DFT results

Calculations on Sr5Se4Te (Immm) (on the lattice of Ba5Se4Te) with r2SCAN yield a static relative permittivity of 19.
With PBEsol, we obtain for Rb2K2BeAs2 (R-3m) (remark: doubtful) a static relative permittivity of 8.
Calculations on ScBr2I (Cmcm) with r2SCAN yield a static relative permittivity of 8.
Calculations on Zn2SiO4-III (Pnma) (-0.5% biaxial strain in the (010) plane) with PBEsol yield a static relative permittivity of 7. Measurements on unstrained Zn2SiO4 (willemite, R-3) find a static permittivity of 6.6 (ceramic, millimetre-wave frequency).
With r2SCAN, we obtain for Sc2InGaN4 (R3m) a static relative permittivity of 46.
With PBEsol, we obtain for InAlP2 (P-4m2) (+1.5% biaxial strain in the (100) plane) (remark: doubtful) a static relative permittivity of 12.
With PBEsol, we obtain for LaScIn2O6 (R-3) (-1.6% uniaxial strain along [11-20]) a static relative permittivity of 16.
Calculations on LaBiO2Br2 (P4mm) with PBEsol yield a static relative permittivity of 34.
Calculations on MgZn3S4 (Pm) with r2SCAN yield a static relative permittivity of 8.
Calculations on LaOH (R-3m) with r²SCAN+D3(BJ) yield a static relative permittivity of 15.
With r2SCAN, we obtain for GaAl4N5 (Imm2) a static relative permittivity of 8.
With r²SCAN+D4, we obtain for MgZnSSe (P-4m2) (+3% biaxial strain in the (001) plane) a static relative permittivity of 8.